Calculated properties

1. gas-phase oxidative addition Rh(acac)(cod) + HI → RhH(acac)(cod)I, acac: acetylacetonate, cod: 1,5-cyclooctadiene: transition-state theory with Eckart tunneling on PBE0-D3(BJ)//ωB97X-D3(BJ) (remark: the same calculation in ωB97M-V missed its lab check on rates; may be far slower at low pressure) common logarithm of the high-pressure limiting rate coefficient in cm³ molecule⁻¹ s⁻¹ at 100 °C -14.4, common logarithm of the high-pressure limiting rate coefficient in cm³ molecule⁻¹ s⁻¹ at 200 °C -14.4, common logarithm of the high-pressure limiting rate coefficient in cm³ molecule⁻¹ s⁻¹ at 300 °C -14.3, common logarithm of the high-pressure limiting rate coefficient in cm³ molecule⁻¹ s⁻¹ at 400 °C -14.3
2. amorphous In-Ga oxide (In:Ga = 1:1), O atom (neighbours Ga at 1.99 Å (which has 4 O), In at 2.06 Å (5 O), In at 2.18 Å (6 O), In at 2.22 Å (7 O); 2.48 Å from the defect) at interstitial H (charge -1; as H on metal; nearest metals Ga at 1.7 Å, In at 2.0 Å, In at 2.7 Å, Ga at 3.0 Å and In at 3.6 Å): r2SCAN meta-GGA (remark: not checked against measurements; a learned potential made the glass; usually not the lowest form at this charge; without the cell's charged background, about 0.2 eV higher per unit of positive charge; with the core hole its sign may differ) O 1s binding energy shift in the initial-state approximation, relative to the O mean in the pristine film -0.14 eV, initial-state O 1s core-level binding energy shift relative to the same atom in the defect-free structure -0.47 eV
3. gas-phase reaction Ge(Me-amd)2 + H2O → Ge(OH)(Me-amd) + HMe-amd, Me-amd: N,N'-dimethylacetamidinato: PBE0-D3(BJ) (remark: not checked against measurements) ΔH_298K for the reaction -12.0 kJ/mol, reaction entropy at a temperature of 298 K and a pressure of 1 bar 28 J/(mol K)
4. Yb-doped wurtzite GaN with Yb on 16.7% of cation sites, no applied stress, one SQS realization with cell contents Ga40Yb8N48: HSE06 hybrid DFT (remark: this method missed its lab check; 4f levels left out) calculated VBM–CBM gap (counting any defect levels) 3.16 eV
5. bare Mo(110), reaction SiMe2(NMe2)2 → C6H17N2Si* + H* (by C-H scission; SiMe2(NMe2)2 = bis(dimethylamino)dimethylsilane), 1.12 nm² cell: RPBE//r2SCAN+rVV10 (remark: r2SCAN+rVV10 missed its lab check on barriers) E_TS − E(separated reactants) 1.06 eV
6. w-AlN, Al vacancy paired with O replacing N, lowest-energy configuration for each charge state: DD-r2SCAN (remark: not checked against measurements) lowest principal elastic dipole moment at charge -2 and E_F = E_v (positive sign: defect expands the lattice) -10.4 eV, P_2 (principal elastic dipole components ordered P_1 ≤ P_2 ≤ P_3, positive = expansive), q = -2, E_F = E_VBM 13.1 eV, highest principal component of the elastic dipole tensor, P_max (charge state -2, Fermi level at the valence band maximum, positive for expansion of the host) 14.9 eV
7. ZrBr4 adsorbed on hydroxylated α-Al2O3(0001), with 15.3 bridging OH per nm², coverage 0.73 per nm², intact: r2SCAN+rVV10 surface distortion energy 1.80 eV, deformation energy of the adsorbate 3.23 eV, interaction energy of the deformed adsorbate and surface -7.78 eV, E_c^nl contribution to E_ads -0.67 eV, change in zero-point vibrational energy on adsorption 0.02 eV, highest adsorbate harmonic frequency 245 cm⁻¹
8. the reaction MoOCl4* + SiI3* → MoOCl3* + SiClI3* on Si-terminated Mo3Si(110): RPBE//rev-vdW-DF2 (remark: this method puts whole depositions too far uphill) energy change of the surface reaction, each species adsorbed on its own 0.13 eV